Calculated properties

r²SCAN+rVV10 gives interstitial Ag in 2H-MoSe2 (P63/mmc) a distance from the Ag atom to its nearest neighbour, Se (charge +1) of 2.63 Å and a distance from the Ag atom to its nearest neighbour, Se (charge 0) of 2.62 Å.